At the r2SCAN+rVV10 level, the (110) surface of Pd2GeSi [P4mm] (14.5 Å film) (remark: doubtful) shows a work function Φ of 4.8 eV.